Calculated properties

Task: estimate the transition-state theory on rev-vdW-DF2//r²SCAN+rVV10 result for bis(cyclopentadienyl)dihydridomolybdenum adsorbed on a full inhibitor layer of acetic acid (bound by AcOH → C2H3O2* + ½ H2; 5.6 per nm²), less one molecule per cell, on bare TiN(100) surface (1.78 nm² cell) (remark: not checked against measurements; with estimated vibrations).
Answer: Arrhenius activation energy of molecular desorption at 250 °C 0.88 eV, common logarithm of k_des in s⁻¹ for the molecularly adsorbed species leaving intact at 150 °C 6.5, common logarithm of k_des in s⁻¹ for the molecularly adsorbed species leaving intact at 250 °C 8.5 and common logarithm of k_des in s⁻¹ for the molecularly adsorbed species leaving intact at 350 °C 9.9

Q: What does PW6B95-D3(BJ)//ωB97X-D3(BJ) give for the product complex of the gas-phase reaction Hf(N(CH3)2)3Cp + Si(OH)(NH2)3 → Hf(OSi(NH2)3)(N(CH3)2)2Cp + HN(CH3)2 (singlet; second reactant: a molecular model of a silanol on nitride; surface modeled: silicon nitride) (remark: not checked against measurements)?
A: The enthalpy relative to the separated reactants at 298 K is -144.5 kJ/mol.

Q: What does LAK on r²SCAN geometries give for a Ga atom (neighbours O at 1.81, 1.87, 1.88 and 1.88 Å; nearest metal Zn at 2.89 Å; 3.08 Å from the defect) at interstitial H (charge 0; as H on metal; nearest metals Zn at 1.9 Å, In at 2.2 Å, Ga at 2.2 Å, Ga at 3.1 Å and Ga at 3.3 Å) in In-Ga-Zn oxide (amorphous, 1:3:2 metal atomic ratio) (remark: a learned potential made the glass; the structure isn't a minimum in HSE06; this form is never the stable one in HSE06)?
A: The s-like net spin within the atom's PAW radius is -0.002 electrons, the l = 1 projected spin population in the atom's PAW augmentation sphere is -0.003 electrons and the local d spin magnetization in the PAW sphere is 0.003 electrons.

Q: What does RPBE//rev-vdW-DF2 give for the reaction SiClCH₃(a) → SiCH₃(a) + Cl(a) on RhSi(011) in the MnP structure with Si termination (axes b < a < c) (remark: not checked against measurements)?
A: The reaction energy at infinite separation of the adsorbed species is -0.26 eV.

Q: What does HSE06 ΔSCF on r²SCAN+rVV10 geometries give for a Si atom (in F3Si; bonded to 3 F, and to N of the surface) of reacted SiF4 (split into F3Si (on N) and F (on Si)) on amorphous Si3N4 with 4.3 NH2 and 4.3 NH per nm² (coverage 0.86 per nm²) (remark: not checked against measurements; one small patch, and a learned potential made the glass; the surface is metastable, as it has a lower form; other products may be lower)?
A: The shift in Si 2p3/2 core ionisation energy relative to silicon attached to 4 F in SiF₄ gas is -3.97 eV.

Task: estimate the r²SCAN+rVV10//rev-vdW-DF2 result for *BHI₂ → *BI₂ + *H over Cu(111) (remark: not checked against measurements).
Answer: reaction energy at infinite separation of the adsorbed species -0.85 eV

Q: What does HSE06 give for an As_Mo center in 2H-MoTe₂ (remark: this method missed its lab check on levels)?
A: The 300 K emission peak width (FWHM) for capture of a VBM hole by the -1 charge state is 0.17 eV.

Q: What does scalar-relativistic Hartree-Fock give for a pair of neutral Mg and Ta atoms in vacuum (lowest electronic state found, spin-unrestricted) (remark: unlike r2SCAN's)?
A: The excess of α over β electrons at an interatomic distance of 1 Å is 5, the excess of α over β electrons at an interatomic distance of 1.4 Å is 5, the excess of α over β electrons at an interatomic distance of 1.5 Å is 5, the excess of α over β electrons at an interatomic distance of 1.6 Å is 5 and the excess of α over β electrons at an interatomic distance of 2.4 Å is 3.

Q: What does CCSD(T)//ωB97X-D3(BJ) give for the gas-phase ligand exchange HfF4 + TiCl4 → HfClF3 + TiCl3F (remark: not checked against measurements)?
A: The Δ_rH(298 K) is 5.5 kJ/mol.

Task: estimate the r2SCAN result for a Zn atom (bonded to 4 O; 2.78 Å from the defect) at an O vacancy holding one H (charge -1; as H on metal; the missing O was bonded to 2 Ga and 2 Zn; nearest metals Ga at 1.8 Å, Zn at 2.6 Å, Zn at 2.8 Å, Zn at 3.3 Å and Zn at 3.4 Å) in gallium zinc oxide (amorphous, 1 Ga per 2 Zn) (remark: such values missed their lab check; a learned potential made the glass; metals trap two of the electrons, and in HSE06 such forms are almost never as stable as charge +1; includes a lasting rearrangement of the glass).
Answer: ⁶⁷Zn quadrupole coupling constant (C_Q) 29.1 MHz and η (EFG) 0.51

Task: estimate the r²SCAN-D4//ωB97X-D3(BJ) result for the gas-phase dissociative electron attachment e⁻ + MoO2(Me-amd)2 → MoO2(Me-amd) + Me-amd⁻ (Me-amd: N,N'-dimethylacetamidinato) (remark: not checked against measurements).
Answer: minimum energy thermochemically required for the reaction at 0 K 1.27 eV

Q: What does rev-vdW-DF2//r²SCAN+rVV10 give for the reaction HfCp(NMe2)3 → C11H22HfN3* + H* (by C-H scission; HfCp(NMe2)3 = (cyclopentadienyl)tris(dimethylamido)hafnium) at a full inhibitor layer of C6H6 (bound by C6H6 → C6H5* + ½ H2; 2.7 per nm²), less one molecule per cell, on clean (110) facet of W (1.48 nm² cell) (remark: not checked against measurements)?
A: The TS energy relative to separated reactants is -0.50 eV, the activation energy E_a referenced to the adsorbed state is 1.27 eV, the inhibitor-induced shift in transition-state energy (inhibited minus uninhibited surface, each at its best site) is 2.17 eV and the reaction energy from the separated reactants to the adsorbed products is -1.62 eV.